r2SCAN+rVV10 gives a surface Mo atom (bonded to 10 Mo, and to O and N of the adsorbate; 0.1 Å above the adsorbate-free surface's top heavy atom) beside intact adsorbed Co(CO)3(NO) on adsorbate-free Mo(110) (adsorbate coverage of 0.89 per nm²) a smallest bonded Mo–Mo distance of 2.64 angstrom, a length of the longest molybdenum–molybdenum bond of 3.16 angstrom, a surface–adsorbate Mo–O bond length of 2.06 angstrom and a surface–adsorbate Mo–N bond length of 2.10 angstrom.